Computed values

With r2SCAN, we obtain for GaP [F-43m] (in shear on (111) along [-1-12], other stresses relaxed) a length of the most stretched Ga–P bond at 0% shear strain of 2.361 Å, a length of the most stretched Ga–P bond at 1.4% shear strain of 2.361 Å, a length of the most stretched Ga–P bond at 3.5% shear strain of 2.362 Å, a length of the most stretched Ga–P bond at 7% shear strain of 2.367 Å, a length of the most stretched Ga–P bond at 10.5% shear strain of 2.375 Å and a length of the most stretched Ga–P bond at 14% shear strain of 2.386 Å.